Calculated properties

| Formula | System | Functional | Remark | Molecular adsorption energy (negative if bound) [eV] |
|---|---|---|---|---|
| a-Al2O3 slab with 7.2 surface OH per nm² | Mo(CO)6 adsorbed on a full inhibitor layer of acetylacetone (enol) (bound by Hacac + OH* → C5H7O2* + H2O; 3.6 per nm²), 1.11 nm² supercell | HSE06-D3(BJ)//r2SCAN+rVV10 | not checked against measurements; one patch of a glass that a learned potential made; the slab has a lower form | -0.50 |